Simulation summary

formula	space group	functional	result
Ta2Mo2Fe3	P6/mmm	r2SCAN meta-GGA	density 11.94 g/cm3; cohesive energy of the solid 5.91 eV atom⁻¹; density of states at the Fermi energy 0.704 per eV per atom
NiMn2SbO6	P1, No. 1	PBE+U	density 5.59 g/cm3
Cr2RhVS6	R-3, No. 148	r²SCAN+rVV10	density 4.39 g/cm3; cohesive energy of the solid 4.66 eV atom⁻¹
Mo3TeSe3	R-3, No. 148	r²SCAN+rVV10	density 7.00 g/cm3; density of states at the Fermi energy 0.523 per eV per atom
CaCdF4	R-3m, No. 166	r2SCAN meta-GGA	density 4.78 g/cm3; E_compound − E_competing phases 1 meV atom⁻¹; cohesive energy of the solid 4.48 eV atom⁻¹
MnTi3N4	Pm-3m, No. 221	r2SCAN meta-GGA	density 5.60 g/cm3; cohesive energy of the solid 6.16 eV atom⁻¹; density of states at the Fermi energy 0.38 per eV per atom
Na2IrSi3	P63/mmc	r2SCAN meta-GGA	density 5.66 g/cm3; E_compound − E_competing phases 29 meV atom⁻¹; cohesive energy of the solid 4.18 eV atom⁻¹; density of states at the Fermi energy 0.29 per eV per atom
K2MgCdF6	P4/mmm	r2SCAN meta-GGA	density 3.71 g/cm3; E_compound − E_competing phases 26 meV atom⁻¹; cohesive energy of the solid 4.09 eV atom⁻¹